A surface Mg atom (bonded to 5 O, and to F of the adsorbate; level with the adsorbate-free surface's top heavy atom; one of 4 alike) beside intact adsorbed SiF4 on pristine MgO(100) (at a coverage of 0.71/nm²) was studied in PBEsol ΔSCF on r2SCAN+rVV10 geometries (remark: its lab check passed, but had no case like this; its calibration, in a metal, may not carry over), where its binding energy E_b of the magnesium 2p3/2 level with respect to the vacuum level of the surface without adsorbates (calibrated to one measured line) equals 53.96 eV.
the elementary step SiI₂OCH₃* + * → CH₃O* + SiI₂* on Si-terminated TaSi₂(10-12) was studied in RPBE//rev-vdW-DF2, where its activation energy from the adsorbed reactant equals 0.10 eV.
Within HSE06, a substitutional In dopant (In_C) in cubic diamond (C) (remark: not converged with the cell's size; not checked against measurements) is found to have an E_ZPL (electron capture, initial charge 0) of 3.72 eV, a d_FC (electron capture, initial charge state 0) of 0.15 eV, an average phonon energy for electron capture in charge state 0 of 137 meV, a Huang–Rhys factor S (lower bound, electron capture, q = 0) of 1.1, a configuration-coordinate crossing-point barrier for electron capture by the 0 charge state of 21.27 eV and a free-to-bound emission peak (radiative electron capture, initial q = 0) of 3.57 eV.
Ru on Ga's site in CuAu-I ordered InGaAs2 (space group P-4m2) (an ordered alloy, in its lowest form at each charge) was studied in HSE06 (remark: a charge isn't stable at this strain; not checked against measurements), where its thermodynamic transition level ε(+1/0) relative to the valence band maximum at a hydrostatic volumetric strain of +1.5% equals 0.525 eV and its thermodynamic transition level ε(+1/0) relative to the valence band maximum under +2% biaxial strain in the (001) plane equals 0.488 eV.